## Si (silicon) (C2/m, #12), (1 0 0) face, 10.4 Å thick hydrogen-passivated film
DFT (LDA) results
electron affinity (EA): 3.9 eV

## NbSn2S6 (niobium tin sulfide) (P-3m1, #164), Cl substituting for S (ClS) (site 1 of 3), 1 of 24 replaced
DFT (LDA) results
mean density of states in a window of roughly ±0.4 eV centred on EF: 0.354 states/eV per atom